compound, space group, system, theory, BEEF-vdW ensemble standard deviation of the CO adsorption energy [eV]
(11-20) ordered Hf0.125Zr0.875 surface, P-6m2, slab: large, the study of adsorption in BEEF-vdW (on RPBE's structures), 0.37
(0001) V2PdC surface, P6_3/mmc, -, the study of adsorption in BEEF-vdW (on RPBE's structures), 0.20